Computed values

| crystal | system | method | result |
|---|---|---|---|
| gaseous CH2FBr⁻ | doublet, in loosely held pieces, anion of: bromofluoromethane | ωB97X-D3(BJ) | shortest carbon–hydrogen distance 1.088 Å; r(C-F) 1.358 Å; r(C-Br) 3.680 Å |
| gaseous CH2I2⁺ | doublet, rearranged, cation of: diiodomethane | ωB97X-D3(BJ) | shortest carbon–hydrogen distance 1.084 Å; shortest carbon–iodine distance 2.104 Å |
| gaseous CH3CCH | - | PBE0-D3(BJ) | shortest C–H bond 1.060 Å; maximum C-H bond length 1.09 Å; shortest C-C distance 1.200 Å; longest C-C bond length 1.45 Å |
| gaseous CH2Cl2⁻ | doublet, in loosely held pieces, anion of: dichloromethane | ωB97X-D3(BJ) | shortest carbon–hydrogen distance 1.080 Å; shortest carbon–chlorine distance 1.710 Å |